Calculated properties

- ZnAg$_{3}$ intermetallic (P6$_{3}$/mmc, hexagonal), (0001) face, t$_{film}$ = 11.6 Å: r²SCAN+D4 (remark: doubtful) N(E) within ~0.2 eV of E$_{F}$ 0.327 states/eV per atom
- AuZr$_{2}$ intermetallic (I4/mmm, tetragonal), (001) face, t$_{film}$ = 22.8 Å: DFT-LDA N(E) within ~0.2 eV of E$_{F}$ 0.892 states/eV per atom
- iron nickel phosphide FeNiP$_{4}$ (P2/m, monoclinic), (110) face, t$_{film}$ = 10.0 Å: DFT-LDA (remark: doubtful) N(E) within ~0.2 eV of E$_{F}$ 0.268 states/eV per atom
- molybdenum carbide Mo$_{2}$C (Pbcn, orthorhombic), (010) face, t$_{film}$ = 12.1 Å: GGA-PBE N(E) within ~0.2 eV of E$_{F}$ 0.660 states/eV per atom
- RhPd$_{2}$ intermetallic (P-3m1, trigonal), (0001) face, t$_{film}$ = 20.2 Å: GGA-PBEsol N(E) within ~0.2 eV of E$_{F}$ 1.932 states/eV per atom
- W6C5 (C2/m), (110) surface, 8.7 Å film: r2SCAN meta-GGA N(E) within ~0.2 eV of E$_{F}$ 0.325 states/eV per atom
- TiAgAl$_{2}$ intermetallic (P4/mmm, tetragonal), (110) face, t$_{film}$ = 6.1 Å: r²SCAN+D3(BJ)-ATM N(E) within ~0.2 eV of E$_{F}$ 0.854 states/eV per atom
- FeCoNi intermetallic (Imm2, orthorhombic), (010) face, t$_{film}$ = 8.8 Å: GGA-PBEsol N(E) within ~0.2 eV of E$_{F}$ 1.175 states/eV per atom, spin polarisation near the Fermi level -68.47 %, largest on-site spin moment 2.805 Bohr magnetons
- tin copper oxide SnCuO$_{2}$ (P4/nmm, tetragonal), (100) face, t$_{film}$ = 3.8 Å: revPBE+D3(BJ) N(E) within ~0.2 eV of E$_{F}$ 0.215 states/eV per atom
- VCoCu (I4mm), (100) surface, 4.5 Å film: GGA-PBE N(E) within ~0.2 eV of E$_{F}$ 1.182 states/eV per atom, spin polarisation near the Fermi level -17.35 %, largest on-site spin moment 1.203 Bohr magnetons
- ZrGa3 (I4/mmm), (100) surface, 3.9 Å film: vdW-DF-cx N(E) within ~0.2 eV of E$_{F}$ 0.750 states/eV per atom
- Ti$_{2}$SiGe (P-6m2, hexagonal): r2SCAN meta-GGA (remark: doubtful) N(E) within ~0.2 eV of E$_{F}$ 0.349 states/eV per atom
- MgAgAs-type SnAuLu, (110) face, t$_{film}$ = 9.4 Å: GGA-PBE N(E) within ~0.2 eV of E$_{F}$ 0.466 states/eV per atom
- Ge$_{4}$Si$_{3}$C (Cm, monoclinic): SCAN N(E) within ~0.2 eV of E$_{F}$ 0.116 states/eV per atom
- zirconium silicide Zr$_{3}$Si (P4$_{2}$/n, tetragonal), (110) face, t$_{film}$ = 7.7 Å: DFT-LDA N(E) within ~0.2 eV of E$_{F}$ 1.105 states/eV per atom
- titanium tungsten aluminum carbide TiW$_{3}$Al$_{2}$C$_{2}$ (P3m1, trigonal): r2SCAN meta-GGA N(E) within ~0.2 eV of E$_{F}$ 0.395 states/eV per atom
- zirconium telluride ZrTe$_{2}$ (P-3m1, trigonal): DFT-LDA N(E) within ~0.2 eV of E$_{F}$ 0.343 states/eV per atom, average band velocity magnitude at E$_{F}$ 5.332 10⁵ m/s
- Hf$_{2}$Ta$_{3}$ intermetallic (C2/m, monoclinic), (001) face, t$_{film}$ = 8.7 Å: DFT-LDA N(E) within ~0.2 eV of E$_{F}$ 1.202 states/eV per atom
- hafnium zirconium titanium nitride HfZr$_{2}$TiN$_{2}$ (Amm2, orthorhombic), (010) face, t$_{film}$ = 11.4 Å: optB88-vdW N(E) within ~0.2 eV of E$_{F}$ 0.819 states/eV per atom
- hafnium nickel silicide HfNiSi$_{2}$ (Pmn2$_{1}$, orthorhombic): GGA-PBEsol N(E) within ~0.2 eV of E$_{F}$ 0.294 states/eV per atom
- LaIr2Si2 (I4/mmm), (100) surface, 4.1 Å film: GGA-PBEsol N(E) within ~0.2 eV of E$_{F}$ 0.712 states/eV per atom
- Ag$_{3}$Cd intermetallic (P6$_{3}$/mmc, hexagonal), (0001) face, t$_{film}$ = 7.1 Å: GGA-PBE N(E) within ~0.2 eV of E$_{F}$ 0.310 states/eV per atom
- gallium tin telluride GaSnTe$_{2}$ (P4/mmm, tetragonal): DFT-LDA N(E) within ~0.2 eV of E$_{F}$ 0.552 states/eV per atom, average band velocity magnitude at E$_{F}$ 5.953 10⁵ m/s
- thorium silicide Th$_{3}$Si$_{2}$ (P4/mbm, tetragonal), (101) face, t$_{film}$ = 7.3 Å: GGA-PBEsol N(E) within ~0.2 eV of E$_{F}$ 0.927 states/eV per atom
- tungsten silicide WSi$_{2}$, (110) thin film, around 11 angstroms thick, outermost tungsten swapped out for molybdenum: GGA-PBE N(E) within ~0.2 eV of E$_{F}$ 0.412 states/eV per atom
- NiAs-type BiPt, (10-10) face, t$_{film}$ = 3.8 Å: GGA-PBEsol N(E) within ~0.2 eV of E$_{F}$ 0.874 states/eV per atom
- NiPd intermetallic (R-3m, rhombohedral), (11-20) face, t$_{film}$ = 6.6 Å: GGA-PBE N(E) within ~0.2 eV of E$_{F}$ 1.657 states/eV per atom, spin polarisation near the Fermi level -80.20 %, largest on-site spin moment 0.905 Bohr magnetons
- yttrium ruthenium silicide YRu$_{2}$Si$_{2}$ (I4/mmm, tetragonal), (100) face, t$_{film}$ = 6.2 Å: GGA-PBEsol N(E) within ~0.2 eV of E$_{F}$ 0.681 states/eV per atom
- vacancy-ordered double perovskite WRb$_{2}$Cl$_{6}$, (111) face, t$_{film}$ = 17.0 Å: r²SCAN+rVV10 N(E) within ~0.2 eV of E$_{F}$ 1.238 states/eV per atom
- Hf$_{2}$CN (P4/mmm, tetragonal), (110) face, t$_{film}$ = 4.6 Å: GGA-PBE N(E) within ~0.2 eV of E$_{F}$ 0.286 states/eV per atom
- RhPtAl2 (P4/mmm): r2SCAN meta-GGA N(E) within ~0.2 eV of E$_{F}$ 0.394 states/eV per atom, average band velocity magnitude at E$_{F}$ 6.293 10⁵ m/s
- B2 AgMg: GGA-PBE N(E) within ~0.2 eV of E$_{F}$ 0.276 states/eV per atom, average band velocity magnitude at E$_{F}$ 12.90 10⁵ m/s